According to DFT-r2SCAN, Li2Mn2GaTe5 [C2, #5] has a cell volume per atom of 31 Å^3/atom.

At the r2SCAN+U level, MnFe3O2(PO4)2 [P-1, #2] shows a cell volume per atom of 11 Å^3/atom.